Computed values

Formula; System; Theory; Remark; Internuclear distance of the oxygen-vanadium bond [angstrom]; Height h above the top non-H atom of the adsorbate-free slab [angstrom]
H-covered Si(100)-p(2×1) with all dimers doubly occupied (one H per dimer Si); "O atom (in C6H14O3V; bonded to V) of the adsorbed product of the step Si-H* + VO(OiPr)3 → Si-VO(OiPr)2* + iPrOH, coverage 0.85 per nm²"; r2SCAN+rVV10; the product may have lower forms; 1.59; 2.8